YCd2SbO6 (R3) by GGA-PBEsol → calculated minimum direct band gap 1.860 eV
Sn2GeSi2 (R-3m) by r2SCAN meta-GGA → lowest Γ-point phonon frequency excluding acoustic modes (imaginary reported as negative) 33.66 cm^-1